* clean Mo(110) surface, reaction [C6H5N]H* + Mo(NMe2)4 → [C6H5N]Mo(NMe2)3* + HNMe2 (Mo(NMe2)4 = tetrakis(dimethylamido)molybdenum) at a full inhibitor layer of aniline (bound by aniline → C6H6N* + ½ H2; 2.6 per nm²), less one molecule per cell,, 1.54 nm² cell, gas at 10 Pa: transition-state theory on rev-vdW-DF2//r²SCAN+rVV10 (remark: not checked against measurements; an unconfirmed saddle; with estimated vibrations) log10 of the reverse rate constant in s⁻¹ (250 °C) 10.7, log10 of the reaction probability per collision (250 °C) -3.9
* SnS-structured monolayer GeS, at +4% biaxial strain, in a form with no polar shift, on the polar form's lattice: DFT-PBEsol (remark: not checked against measurements) energy relative to the polar form 203.35 meV per 4-atom cell